First-principles data

Within r2SCAN+rVV10, an As-for-S substitution (As_S) in Al2CS [I-42d] (1 in 10) is found to have a total magnetic moment per cell of 1 μB and a largest single-site spin moment (m_max) of 0.276 μB.